Simulation summary

Q: What does PET-OMat-S (machine-learned potential) give for intermetallic ScPtGa (P6̄2m, #189)?
A: The B_0 is 119 GPa.